With r²SCAN, we obtain for hexagonal perovskite Ba5Nb4O15 (remark: of the electrons alone, at long wavelengths) an optical anisotropy Δn of 0.128.
Calculations on B4C (tetraboron carbide) (Cm) with r²SCAN (remark: of the electrons alone, at long wavelengths) yield an optical anisotropy Δn of 0.0375.
Calculations on K2Mo3O10 (C2/c) with r²SCAN (remark: of the electrons alone, at long wavelengths) yield an optical anisotropy Δn of 0.0871.
With r²SCAN, we obtain for Sr(N3)2 (strontium diazide) (Fddd) (remark: of the electrons alone, at long wavelengths) an optical anisotropy Δn of 0.358.
Calculations on Ca4GdO(BO3)3 (Cm) with PBEsol (remark: of the electrons alone, at long wavelengths) yield an optical anisotropy Δn of 0.0340. In the lab, Ca4GdO(BO3)3 (Cm) shows a size of the birefringence of 0.035 (single crystal, at 532 nm).
With r²SCAN, we obtain for chalcopyrite ZnSiP2 (I-42d) (remark: on the structure from r²SCAN, of the electrons alone, at long wavelengths) an optical anisotropy Δn of 0.0155. Experimentally, it has a size of the birefringence of 0.0065 (at 2066 nm, 77 K).
Calculations on YVO4 (yttrium vanadate) (I4_1/amd) with r²SCAN (remark: of the electrons alone, at long wavelengths) yield an optical anisotropy Δn of 0.188. When it is measured, the size of the birefringence is 0.2268 (single crystal, at 589 nm, positive uniaxial).